{"compound": "O-site F dopant in amorphous InGaZnO (In/Ga/Zn = 2/1/3)", "system": "at an O site originally bonded to In at 2.05 Å, Zn at 2.16 Å, In at 2.28 Å, In at 2.29 Å, Fermi level at the conduction band minimum, against ½F2 and ½O2", "method": "r2SCAN", "remark": "a learned potential made the glass; not checked against measurements; one site in one model", "formation energy (charge +1) [eV]": -1.57}
{"compound": "β-PbF₂(111) surface", "system": "reaction Pb* + 2 F* + CH4(g) → Pb vacancy + PbF(CH3)(g) + HF(g) at a top Pb atom (originally bonded to 7 F), 1.35 nm² slab cell", "method": "RPBE//r2SCAN+rVV10", "remark": "r2SCAN+rVV10 missed its lab check on which materials etch; the vacancy's form may be peculiar to r2SCAN+rVV10", "overall reaction energy per atom removed [eV]": 4.52}
{"compound": "clean TiN(100) surface", "system": "tricarbonyl(2,3-dimethylbutadiene)ruthenium adsorbed on a full inhibitor layer of acetic acid (bound by AcOH → C2H3O2* + ½ H2; 5.6 per nm²), less one molecule per cell,, in-plane cell area 1.78 nm²", "method": "r2SCAN+rVV10", "shortest distance from the molecule's O to the surface's Ti [Å]": 2.27, "height of the precursor's Ru above the undisturbed layer's top heavy atom [Å]": 1.0, "net Bader charge of the adsorbed molecule [e]": -0.04}
{"compound": "CuAu-I ordered InGaAs2", "space_group": "P-4m2", "system": "Ni migration by the interstitial mechanism, an ordered alloy, path: the lowest for long-range travel, charge 0", "method": "r2SCAN", "remark": "not checked against measurements", "migration barrier [eV]": 0.54}